First-principles data

Mg₄GeSiO₈ in P3m1, -0.8% [0001] uniaxial strain by rigid-ion Morse (force field) → elastic strain energy 0.608 meV per atom, longitudinal stress in uniaxial tension (+) or compression (−) -2.193 GPa
Al₂InScO₆ in R3, under biaxial strain of -1% in the (0001) plane by GGA-PBEsol → elastic strain energy 3.177 meV per atom, mean in-plane stress σ∥ (positive = tensile) -4.852 GPa
Li₄Mg₂SiSn in Cmm2, +1% [001] uniaxial strain by MACE-MPA-0 (machine-learned potential) → elastic strain energy 0.145 meV per atom, longitudinal stress in uniaxial tension (+) or compression (−) 0.247 GPa
stannite SnZnAg₂S₄, +2.4% (100) biaxial strain, out-of-plane dimension fixed by GGA-PBEsol → elastic strain energy 10.37 meV per atom, mean in-plane stress σ∥ (positive = tensile) 3.056 GPa
NiPt₃Co₂ in C2/m, under biaxial strain of -0.5% in the (001) plane by PET-OMat-S (machine-learned potential) → elastic strain energy 0.651 meV per atom, mean in-plane stress σ∥ (positive = tensile) -1.550 GPa
ordered In₀.₅Al₀.₅Sb in Pmn2₁, under biaxial strain of +1.5% in the (100) plane by GGA-PBE → elastic strain energy 3.650 meV per atom, mean in-plane stress σ∥ (positive = tensile) 1.102 GPa
Ni₂HfSi₂ in I4/mmm, +2% [001] uniaxial strain by MACE-MPA-0 (machine-learned potential) → elastic strain energy 2.595 meV per atom, longitudinal stress in uniaxial tension (+) or compression (−) 3.027 GPa
ordered Ga₁.₅Al₀.₅O₃ in R3, uniaxially strained by +3.6% along [11-20], zero transverse strain by GFN1-xTB (tight binding) → elastic strain energy 8.508 meV per atom, longitudinal stress in uniaxial tension (+) or compression (−) 6.816 GPa